{"formula": "[Ba(C₂H₄NO₂)(H₂O)₈]+ (solvent: water)", "case": "capped square antiprismatic, singlet, ligand bound by 1 carboxyl O; ligand, in any protonation state: glycinate", "xc": "ωB97M-V/SMD//B3LYP-D4 with no outer waters", "intrinsic atomic orbital partial charge on barium [e]": 1.82, "intrinsic atomic orbital charge on the glycinate ligand [e]": -0.73, "⟨q_IAO⟩ of the H₂O ligands [e]": -0.01, "highest IAO charge on any H atom [e]": 0.422}